| Crystal | Symmetry | Case | Functional | Remark | Result |
|---|---|---|---|---|---|
| pristine W(110) | - | C atom (in C6H6N; bonded to H and 2 C, and to 2 W of the surface) of the adsorbed product of the step aniline → NHPh* + H* (aniline dissociates at a bond to H), adsorbed at a surface density of 0.88 × 10¹⁴ per cm² | RPBE ΔSCF on r2SCAN+rVV10 geometries | not checked against measurements; the product may have lower forms | C 1s core-level shift relative to C bonded to H and 2 C in gas-phase aniline (heavy-atom neighbors at 1.39 and 1.40 Å), with the work function of the adsorbate-free surface added -0.61 eV |
| hydroxylated m-ZrO2(-111) slab with 4.5 bridge-bonded OH per nm² of surface | - | N atom (bonded to 2 C and Si, and to Zr of the surface; one of 2 alike) of intact adsorbed SiMe2(NMe2)2, adsorbed at a surface density of 0.75 × 10¹⁴ per cm² | PBEsol ΔSCF on r2SCAN+rVV10 geometries | its lab check passed, but had no case like this; a bond of the surface opens | N 1s binding energy (referenced to the vacuum level of the adsorbate-free surface, calibrated to one measured line) 404.00 eV |
| reaction Ta((CH3)3CNH)N* → Ta((CH3)3CN)N* + H* on N-terminated ε-TaN(10-11) | - | - | r2SCAN+rVV10//rev-vdW-DF2 | this method puts whole depositions too far uphill | ΔE_rxn (species adsorbed separately) -0.79 eV |
| Pca2_1 Hf0.5Zr0.5O2:Al with 6.25% Al on the cation sublattice and 1.56% compensating plus 1.56% uncompensated V_O on the O sublattice | - | σ = 0, Hf15Zr15Al2O62 SQS (one configuration), monodomain, direction 1 = longest axis, direction 3 = +P defined from the fluorite structure | r2SCAN | not checked against measurements | piezo coefficient d33 -1.8 pm/V; piezo coefficient d31 -5.2 pm/V; piezo coefficient d32 -1.5 pm/V; piezo coefficient d15 -7.6 pm/V; piezo coefficient d24 12.6 pm/V; piezoelectric strain coefficient d33,f of a laterally clamped film, along c -3.47 pm/V |
| monoclinic ordered In0.125Al0.875N | Cm | substitutional Ag impurity at the In site (AgIn), alloy with ordered site occupancies | DD-RSH-CAM | - | zero-phonon energy for electron capture at a centre of charge -1 2.34 eV; structural relaxation energy after a defect of charge -1 captures an electron 0.54 eV; average vibrational quantum for electron capture by a centre of charge -1 83 meV; lower bound to the Huang-Rhys S factor for electron capture at a centre in charge state -1 6.5; classical barrier height E_b for radiationless electron capture at defect charge -1 1.51 eV; emission maximum assuming radiative electron capture by a center of charge -1 1.80 eV |
| pseudomorphic Ni on bare TiN(100) | - | 3 monolayers | r2SCAN+rVV10 | - | electron work function 4.31 eV; shortest interfacial bond length to substrate N 1.88 Å; q_Bader per atom (first layer) -0.03 e; unsigned Hirshfeld spin moment per atom in the outermost layer 0.92 μB; top-layer d-band center, ε_d − E_F -1.62 eV |
| a-Al2O3 (7.2 OH/nm²) | - | reaction O-H* + HfCpCl3 → O-HfCl3* + CpH (HfCpCl3 = trichloro(cyclopentadienyl)hafnium), 1.11 nm² of surface per supercell | r2SCAN+rVV10 | this method missed its lab check on barriers; a higher saddle may lie on the way; one patch of a glass that a learned potential made; other bonds change too; the slab has a lower form | transition-state energy relative to the separated reactants -0.72 eV |
| (Si, Ti) co-doped monoclinic ZrO2 (P21/c) with 6.25% Si and 6.25% Ti on the cation sites | - | relaxed lattice parameters and positions (zero stress), one Zr28Si2Ti2O64 SQS, no configurational averaging | LDA | not checked against measurements; the monoclinic phase is strongly distorted | shortest axis of the pseudocubic unit cell 5.054 Å; median of the three pseudocubic lattice parameters 5.071 Å; max(a_pc, b_pc, c_pc) 5.274 Å |
| loss of one H atom from adsorbed CH3CH2C to the Ni(111) surface, leaving CH3CHC* and H* | - | - | harmonic transition-state theory on RPBE//rev-vdW-DF2 | - | log10 of the forward rate constant in s⁻¹ at 200 °C 3.2; log10 of the forward rate constant in s⁻¹ at 300 °C 4.9; log10 of the forward rate constant in s⁻¹ at 400 °C 6.1; log₁₀(k_−1/s⁻¹), reverse step, per site with θ = 1 for each reacting adsorbate, T = 300 °C 6.9 |
| dissociation of adsorbed SiI3CH3 into SiI2CH3* and I* on Si-terminated NbSi2(10-12) | - | - | rev-vdW-DF2 | - | breaking Si-I bond distance at the TS 2.64 Å; magnitude of the imaginary frequency at the transition state in the rigid-slab approximation 33 cm⁻¹; total net Bader charge of the adsorbed species in the TS geometry -0.14 e; change in forward activation energy on including zero-point energy -0.02 eV |
| amorphous InGaZnO4 quenched at 3 K/ps | - | In atom (bonded to 4 O and 1 H; to 5 O without the defect; 1.83 Å from the defect) at interstitial H (charge -1; as H on metal; nearest metals Zn at 1.6 Å, In at 1.8 Å, In at 3.4 Å, In at 3.4 Å and Zn at 3.4 Å) | LAK on r2SCAN geometries | such values missed their lab check, which had only other elements; a learned potential made the glass; usually not the lowest form at this charge; includes a lasting rearrangement of the glass | ¹¹⁵In NMR quadrupolar coupling parameter C_Q 357 MHz |
| amorphous SiO2 bearing 4.1 fluorine atoms per square nanometer | - | Cl atom (bonded to Hf; one of 4 alike) of intact adsorbed HfCl4, adsorbed at a surface density of 0.69 × 10¹⁴ per cm² | r2SCAN+rVV10 | one small patch, and a learned potential made the glass; the surface is metastable, as it has a lower form | bond length d(Cl-Hf) 2.30 Å; z coordinate relative to the highest non-hydrogen atom of the slab without adsorbate 1.0 Å |